First-principles data

Calculations on YLuCuO₂ [No. 107] with r2SCAN meta-GGA yield a volume of 17.0 Å³ per atom.

With DFT (PBEsol), we obtain for RbAgSe [No. 129] a formation energy of -0.63 eV per atom.

With mBEEF, we obtain for Mg2Cd3HgS6 [P3m1] a computed smallest direct gap of 1.517 eV.

Calculations on Li2SiO3 [Cc] with DFT-LDA yield a mean electron effective mass of 0.56 electron masses.

Calculations on SrAu₂GaSn [No. 44] with r2SCAN meta-GGA yield a lowest optical phonon at the zone centre (negative if imaginary) of 38.40 cm⁻¹.

With revPBE0, we obtain for MnRe₃Ga₄Si₄ [No. 107] (under uniaxial strain of +1.5% in the [110] direction) a computed smallest direct gap of 1.797 eV.

With BEEF-vdW, we obtain for La₂PdIrMg₄ [No. 38] a volume of 23.8 Å³ per atom.

With r2SCAN meta-GGA, we obtain for Mg₂Cu₆C [No. 225] a volume of 12.3 Å³ per atom.

With Stillinger-Weber (force field), we obtain for Zn₄SSe₃ [No. 156] (under an applied pressure of 3 GPa) a volume of 21.3 Å³ per atom.

With HSE06+D3(BJ), we obtain for AsF₄ [No. 1] (under an applied pressure of 6 GPa) a lowest optical phonon at the zone centre (negative if imaginary) of 48.11 cm⁻¹.

Calculations on SrSbPO₆ [No. 149] (keeping the SrSbAsO₆ lattice) with r2SCAN meta-GGA yield a mean distance to the nearest neighbour of 1.875 Å and a mean distance from the P site to its 6 nearest neighbours of 1.752 Å.

Calculations on LiTaO2 [P63/mmc] with LDA+U (remark: doubtful) yield a mean electron effective mass of 2.22 electron masses.

With HSE06 hybrid DFT, we obtain for SnGe5Se5Te [P3m1] (at 1.5 GPa) a computed band gap of 0.58 eV.

Calculations on MgIrAgAl [No. 216] with MACE-MPA-0 (machine-learned potential) yield a lowest optical phonon at the zone centre (negative if imaginary) of 108.7 cm⁻¹.

With HSE12s, we obtain for HfTiLi2 [P4mm] (on the lattice of HfTiAg2) a computed band gap of 0.00 eV.

Calculations on Sc2HfN [Immm] with PET-OMAD-S (machine-learned potential) yield a shear modulus (Hill average) of 44.60 GPa, a Young's modulus (Hill average) of 116.3 GPa, a Poisson's ratio (Hill average) of 0.304, a longitudinal speed of sound in a polycrystal of 4.845 km/s, a transverse speed of sound in a polycrystal of 2.573 km/s and an elastic Debye temperature of 330.3 K.